rhombohedral Bi2Te3 (R-3m, No. 166), palladium incorporated on the bismuth sublattice (Pd_Bi) by DD-RSH-CAM → distance from the Pd atom to its nearest neighbour, Te (charge +1) 2.71 Å, displacement of the Pd atom from the lattice site (charge +1) 0.36 Å, distance from the Pd atom to its nearest neighbour, Te (charge 0) 2.70 Å, displacement of the Pd atom from the lattice site (charge 0) 0.30 Å, distance from the Pd atom to its nearest neighbour, Te (charge -1) 2.68 Å, displacement of the Pd atom from the lattice site (charge -1) 0.28 Å
ordered Mg0.75Cd0.25Te (P-43m, No. 215), palladium incorporated on the cadmium sublattice (Pd_Cd), an ordered alloy by HSE → distance from the Pd atom to its nearest neighbour, Te (charge +1) 2.67 Å, displacement of the Pd atom from the lattice site (charge +1) 0.02 Å, distance from the Pd atom to its nearest neighbour, Te (charge -2) 2.69 Å, displacement of the Pd atom from the lattice site (charge -2) 0.02 Å